At the DFT-LDA level, wurtzite-type AlN with zinc substituted on 8.33% and tantalum on 4.17% of the cation sites (single-domain, fully relaxed Al42Zn4Ta2N48 supercell, one special quasi-random structure) (remark: not checked against measurements) shows a C11 of 368 GPa, a C12 of 143 GPa, a C13 of 119 GPa, a C33 of 334 GPa and a C44 of 105 GPa.
According to HSE06 hybrid DFT, La,Ga-codoped polar orthorhombic (Pca2_1) Hf0.5Zr0.5O2 with La on 6.25% and Ga on 6.25% of the cation sites and compensating vacancies on 3.12% of the O sites (at zero stress, single quasirandom Hf14Zr14La2Ga2O62 supercell without domain walls, tensor axes: 1 long axis, 3 along P (P = 0 in fluorite)) (remark: not checked against measurements) has a C11 of 314 GPa, a C22 of 347 GPa, a C33 of 363 GPa, a C23 of 123 GPa, a C13 of 100 GPa and a C12 of 122 GPa.
According to r²SCAN+rVV10, wurtzite-type GaN with Sc substituting 50% of the cations in c-axis-oriented columns (no applied stress or strain, Ga24Sc24N48 cell, mono-domain) (remark: not checked against measurements) has a C11 of 268 GPa, a C12 of 150 GPa, a C13 of 131 GPa, a C33 of 177 GPa and a C44 of 80 GPa.
According to r²SCAN+rVV10, wurtzite GaN alloyed with B at 8.33% of the cation sites ((0001) thin film under 0% biaxial strain, one quasirandom Ga44B4N48 supercell, monodomain state) (remark: not checked against measurements) has a C11 of 385 GPa, a C12 of 140 GPa, a C13 of 103 GPa, a C33 of 417 GPa and a C44 of 104 GPa.
According to DFT (PBEsol), wurtzite Ga0.75Sc0.25N alloyed with In at 4.17% of the cation sites (single-domain, fully relaxed Ga34Sc12In2N48 supercell, one special quasi-random structure) (remark: not checked against measurements) has a C11 of 280 GPa, a C12 of 133 GPa, a C13 of 115 GPa, a C33 of 251 GPa and a C44 of 74 GPa.
According to r2SCAN meta-GGA, wurtzite-type AlN substituted with beryllium on 12.5% of the cation sites and compensating nitrogen vacancies on 4.17% of the nitrogen sites (single-domain, fully relaxed Al42Be6N46 supercell, one special quasi-random structure) (remark: not checked against measurements) has a C11 of 367 GPa, a C12 of 129 GPa, a C13 of 101 GPa, a C33 of 345 GPa and a C44 of 111 GPa.
According to DFT (PBEsol), wurtzite AlN with Li on 2.08% of the cation sites and Ti on 4.17% of the cation sites (stress-free, one quasi-random Al45Ti2LiN48 cell, single domain) (remark: not checked against measurements) has a C11 of 359 GPa, a C12 of 135 GPa, a C13 of 110 GPa, a C33 of 319 GPa and a C44 of 106 GPa.
At the HSE06 hybrid DFT level, polar orthorhombic (Pca21) Hf0.5Zr0.5O2 with N on 3.12% of the anion sites and compensating vacancies on 1.56% of the O sites (stress-free, one quasi-random Hf16Zr16O61N2 cell, single domain, axis 1 the long one and 3 along the polarization as counted from fluorite) (remark: not checked against measurements) shows a C11 of 373 GPa, a C22 of 408 GPa, a C33 of 414 GPa, a C23 of 135 GPa, a C13 of 109 GPa and a C12 of 143 GPa.
At the r²SCAN+rVV10 level, wurtzite-type GaN with zinc substituted on 16.7% and silicon on 16.7% of the cation sites ((0001) thin film under -2% biaxial strain, one quasirandom Ga32Zn8Si8N48 supercell, monodomain state) (remark: not checked against measurements) shows a C11 of 392 GPa, a C12 of 166 GPa, a C13 of 111 GPa, a C33 of 438 GPa and a C44 of 91 GPa.
According to r²SCAN+rVV10, wurtzite ZnO with aluminum substituted on 12.5% of cation sites and a compensating cation-vacancy concentration of 6.25% of cation sites (single-domain, fully relaxed Zn39Al6O48 supercell, one special quasi-random structure) (remark: not checked against measurements) has a C11 of 188 GPa, a C12 of 111 GPa, a C13 of 97 GPa, a C33 of 187 GPa and a C44 of 37 GPa.
According to DFT-LDA, wurtzite Al0.75Sc0.25N with Be on 8.33% of the cation sites and O on 8.33% of the anion sites (stress-free, one quasi-random Al32Sc12Be4N44O4 cell, single domain) (remark: not checked against measurements) has a C11 of 286 GPa, a C12 of 131 GPa, a C13 of 118 GPa, a C33 of 208 GPa and a C44 of 98 GPa.
According to r²SCAN+rVV10, polar orthorhombic (Pca21) Hf0.5Zr0.5O2 ((011) film at -1% biaxial strain, one quasi-random Hf16Zr16O64 cell, single domain, axis 1 the long one and 3 along the polarization as counted from fluorite) (remark: not checked against measurements) has a C11 of 428 GPa, a C22 of 421 GPa, a C33 of 400 GPa, a C23 of 139 GPa, a C13 of 130 GPa and a C12 of 172 GPa.
According to r2SCAN meta-GGA, wurtzite-type GaN substituted with magnesium on 12.5% of the cation sites and compensating nitrogen vacancies on 4.17% of the nitrogen sites (single-domain, fully relaxed Ga42Mg6N46 supercell, one special quasi-random structure) (remark: not checked against measurements) has a C11 of 300 GPa, a C12 of 117 GPa, a C13 of 91 GPa, a C33 of 318 GPa and a C44 of 80 GPa.
At the DFT (PBEsol) level, Sc-substituted polar orthorhombic Hf0.5Zr0.5O2 with Sc on 6.25% of cation sites and 1.56% of the O sites vacant to compensate it (one Hf15Zr15Sc2O63 quasi-random supercell as a single-domain (001) film, equibiaxial strain of +3%, Voigt axes set with 1 on the long axis and 3 on the polarization vector counted from the fluorite structure) (remark: not checked against measurements) shows a C11 of 167 GPa, a C22 of 324 GPa, a C33 of 321 GPa, a C23 of 95 GPa, a C13 of 49 GPa and a C12 of 33 GPa.
At the DFT (PBEsol) level, wurtzite AlN alloyed with Dy at 16.7% of the cation sites (single-domain, fully relaxed Al40Dy8N48 supercell, one special quasi-random structure) (remark: not checked against measurements) shows a C11 of 299 GPa, a C12 of 134 GPa, a C13 of 117 GPa, a C33 of 271 GPa and a C44 of 88 GPa.
At the DFT-LDA level, polar orthorhombic (Pca21) Hf0.5Zr0.5O2 with Cr on 18.8% of the cation sites and compensating vacancies on 4.69% of the O sites (stress-free, one quasi-random Hf13Zr13Cr6O61 cell, single domain, axis 1 the long one and 3 along the polarization as counted from fluorite) (remark: not checked against measurements) shows a C11 of 303 GPa, a C22 of 350 GPa, a C33 of 333 GPa, a C23 of 111 GPa, a C13 of 100 GPa and a C12 of 122 GPa.